DFT results

## TaZnAl2 (space group I4/mmm, no. 139)
SevenNet-l3i5 (machine-learned potential) results
heat of formation: -0.21 eV per atom

## IrPt2Ni (space group Pmmm, no. 47)
DFT (LDA) results
total magnetic moment per atom: 0.00 Bohr magnetons per atom

## La2CoCuC (space group P4/mmm)
SevenNet-0 (machine-learned potential) results
C44: 10.83 GPa
VRH Poisson's ratio: 0.345
longitudinal wave velocity of the polycrystalline aggregate: 4.080 km/s
transverse sound velocity v_t of the polycrystalline aggregate: 1.982 km/s
θ_D from elastic constants: 241.9 K

## SbP5 (space group Cm, no. 8)
rev-vdW-DF2 results
lowest optical-branch frequency at the BZ center (negative for an imaginary mode): 84.54 cm^-1
mean κ_lat (T = 300 K): 8.031 W/(m·K)
lattice thermal conductivity (κ_xx + κ_yy + κ_zz)/3 at room temperature with one isotope per element: 8.073 W/(m·K)

## ZrPtS2Se2 (space group C2/m, no. 12)
DFT (r2SCAN) results
directionally averaged hole effective mass (harmonic mean): 0.303 m0

## AuCd2InS4 (space group I-42m, no. 121)
mTASK results
directionally averaged hole effective mass (harmonic mean): 0.508 m0

## Ag4Sn2Se3STe2 (space group P1, no. 1)
DFT (PBEsol) results
remark: without LO-TO splitting
top zone-centre optical mode: 325 cm^-1

## Ca2InSbO6 (space group C2/m)
DFT (PBEsol) results
remark: without LO-TO splitting
top zone-centre optical mode: 714 cm^-1

## Sn2SeS3 (space group R-3m), +2.4% biaxial strain in the (0001) plane
DD-r²SCANH results
theoretical minimum direct energy gap: 1.825 eV

## SrPtAgGe2 (space group I-4m2, no. 119)
DFT (PBEsol) results
cell volume per atom: 20.1 Å^3/atom

## hexagonal WN (space group P-6m2, no. 187)
SevenNet-0 (machine-learned potential) results
lowest optical-branch frequency at the BZ center (negative for an imaginary mode): 303.4 cm^-1

## PbGe4 (space group R3m, no. 160)
PET-OMat-S (machine-learned potential) results
heat of formation: 0.16 eV per atom

## Mo2SnPbO8 (space group P21, no. 4)
DD-RSH-CAM results
theoretical E_g: 5.45 eV

## SrPt2Au3 (space group P6/mmm, no. 191)
SevenNet-l3i5 (machine-learned potential) results
C44: 45.57 GPa
VRH Poisson's ratio: 0.357
longitudinal wave velocity of the polycrystalline aggregate: 3.517 km/s
transverse sound velocity v_t of the polycrystalline aggregate: 1.658 km/s
θ_D from elastic constants: 201.5 K

## AlB2-type TiB2 (space group P6/mmm), -1.2% biaxial strain in the (10-10) plane
PET-MAD-S 1.6 (machine-learned potential) results
lowest optical-branch frequency at the BZ center (negative for an imaginary mode): 499.8 cm^-1

## Ni4CdSb (space group C2/m, no. 12)
optB86b-vdW results
mean density of states in a window of roughly ±0.2 eV centred on E_F: 0.740 states/eV per atom